Simulation summary

Crystal  Case  Functional  Remark  Result
cluster of 2 Mo atoms on a MoTe2 monolayer  lowest total energy among the structures sampled, no cluster-surface reaction  DFT (PBEsol)  the same calculation in r2SCAN+rVV10 missed its lab check; an atom lies within the surface; includes the cost of raising sunken adatoms to the surface; rests on an intact structure that is metastable against reacting with the surface  binding energy per atom against isolated adatoms (positive if bound) -1.07 eV; energy to detach one atom as an isolated adatom -2.13 eV
amorphous InGaZnO4 of low density (5.24 g/cm³)  O atom (bonded to 1 In, 1 Ga and 1 Zn; 3.33 Å from the defect) at interstitial H (charge -1; as H on metal; nearest metals Ga at 1.6 Å, Zn at 3.1 Å, Zn at 3.2 Å, Ga at 3.2 Å and Zn at 3.3 Å)  DFT (r2SCAN)  such values missed their lab check; a learned potential made the glass; usually not the lowest form at this charge  quadrupole coupling C_Q of ¹⁷O 4.48 MHz; field-gradient asymmetry η 0.12
isolated neutral Sn–Ta atom pair  pair energy minus the sum of the isolated-atom energies, lowest state found  scalar-relativistic LDA  not checked against measurements  interaction energy (0.4 Å apart) 8055.0 eV; interaction energy (0.45 Å apart) 5546.0 eV; interaction energy (0.5 Å apart) 3931.8 eV; interaction energy (0.6 Å apart) 2131.2 eV; interaction energy (0.7 Å apart) 1217.1 eV; interaction energy (0.8 Å apart) 713.0 eV
gaseous AuMe3  name: trimethylgold  ωB97M-V//ωB97X-D3(BJ)  not checked against measurements  vertical ionization energy 8.63 eV; adiabatic ionization energy 8.17 eV; vertical electron affinity 0.91 eV; adiabatic electron affinity 1.26 eV; anion vertical detachment energy 1.59 eV
wurtzite GaN alloyed with Sc at 8.33% of the cation sites  (0001) thin film under -1% biaxial strain, one quasirandom Ga44Sc4N48 supercell, monodomain state  r2SCAN+rVV10  not checked against measurements  piezoelectric constant e33 0.82 C/m²; piezoelectric constant e31 -0.55 C/m²; piezoelectric constant e15 -0.36 C/m²; piezoelectric constant e31,f of a clamped film -0.80 C/m²
wurtzite GaN with Be on 2.08% of the cation sites and O on 2.08% of the anion sites  stress-free, one quasi-random Ga47BeN47O cell  r2SCAN+rVV10  not checked against measurements  longitudinal sound speed along c at open circuit 8.19 km/s
non-polar orthorhombic (Pbcn) HfO2 with La on 6.25% of the cation sites and compensating vacancies on 1.56% of the O sites  stress-free, one quasi-random Hf30La2O63 cell  HSE06 on r2SCAN+rVV10 geometries  not checked against measurements  energy relative to the polar Pca21 phase 17.3 meV per formula unit
the gas-phase dissociation SnCpMe3 → SnCpMe2 + CH3  -  r2SCAN-D4//ωB97X-D3(BJ)  not checked against measurements  bond dissociation energy at 0 K 2.58 eV